DFT results

According to DFT-r2SCAN, UAuP2 (space group I4/mmm) has a density of states within about 0.2 eV of the Fermi energy of 1.416 states/eV per atom and a spin polarization around the Fermi energy of 67.95 %.
According to DFT-r2SCAN, 2H-TaSe2 (space group P63/mmc) (+1.2% uniaxial strain along [1-100]) has a density of states within about 0.2 eV of the Fermi energy of 0.786 states/eV per atom.
At the TM level, BaIrPbO6 (space group P312) shows a density of states within about 0.2 eV of the Fermi energy of 0.353 states/eV per atom, a spin polarization around the Fermi energy of 60.08 % and a largest atomic spin magnetic moment of 1.375 Bohr magnetons.
According to DFT-PBEsol, MgCoTi₂ (space group F4̄3m, cubic) (keeping the Mn₂CoMg lattice) has a density of states within about 0.2 eV of the Fermi energy of 1.085 states/eV per atom, an average electron speed at the Fermi level of 1.997 10⁵ m/s, a spin polarization around the Fermi energy of 71.30 % and a largest atomic spin magnetic moment of 0.738 Bohr magnetons.
At the DFT-r2SCAN level, Al$_{2}$Pd$_{5}$Y (space group No. 139) (20 GPa) shows a density of states within about 0.2 eV of the Fermi energy of 0.226 states/eV per atom.
At the DFT-PBEsol level, Br$_{3}$HgRb (space group No. 221) shows a density of states within about 0.2 eV of the Fermi energy of 0.174 states/eV per atom.
At the DFT-r2SCAN level, SnCd3Se4 (space group I4/mmm) (-3% biaxial strain in the (001) plane) shows a density of states within about 0.2 eV of the Fermi energy of 0.145 states/eV per atom and a ⟨σ$_{∥}$⟩ (tension positive) of -4.484 GPa.
At the DFT-PBEsol level, CoCu (space group No. 164) shows a density of states within about 0.2 eV of the Fermi energy of 0.752 states/eV per atom, a spin polarization around the Fermi energy of -57.02 %, a shear modulus (VRH average) of 82.07 GPa, an E$_{Hill}$ of 216.3 GPa, a single-crystal elastic constant C11 of 349.1 GPa and a single-crystal elastic constant C12 of 149.6 GPa.
According to PBEsol+U, Ca$_{2}$CuO$_{3}$ (space group No. 71) (5 GPa) has a density of states within about 0.2 eV of the Fermi energy of 0.114 states/eV per atom.
According to DFT (LDA), B2 ScAg (space group Pm-3m) has a density of states within about 0.2 eV of the Fermi energy of 0.863 states/eV per atom and an average electron speed at the Fermi level of 4.330 10⁵ m/s.
According to DFT-HSE06, Co$_{4}$NNi$_{4}$ (space group No. 139) (under uniaxial strain of +3.6% in the [001] direction) has a density of states within about 0.2 eV of the Fermi energy of 0.334 states/eV per atom, a spin polarization around the Fermi energy of -46.78 % and a largest atomic spin magnetic moment of 2.142 Bohr magnetons.
At the OFR2 level, L12 Cu$_{3}$Pd (space group No. 221) (under uniaxial strain of +0.75% in the [110] direction) (remark: doubtful: the k-mesh, or the interpolation on it, may be too coarse) shows a density of states within about 0.2 eV of the Fermi energy of 0.382 states/eV per atom and an average electron speed at the Fermi level of 6.927 10⁵ m/s.
According to DFT-r2SCAN, NiRu (space group No. 221) (at the lattice parameters of NiFe) has a density of states within about 0.2 eV of the Fermi energy of 0.984 states/eV per atom, an average electron speed at the Fermi level of 4.952 10⁵ m/s and a largest atomic spin magnetic moment of 0.000 Bohr magnetons.
At the DFT (LDA) level, ordered LaNiSn$_{0.5}$Si$_{0.5}$As (space group No. 99) (biaxial ε$_{∥}$ = +1%, (001) plane) shows a density of states within about 0.2 eV of the Fermi energy of 0.625 states/eV per atom.
According to WC, Al$_{3}$Cu$_{2}$Pt (space group No. 164) has a density of states within about 0.2 eV of the Fermi energy of 0.236 states/eV per atom.
At the DFT-r2SCAN level, As$_{4}$B$_{2}$In$_{3}$Sb (space group No. 44) shows a density of states within about 0.2 eV of the Fermi energy of 0.115 states/eV per atom.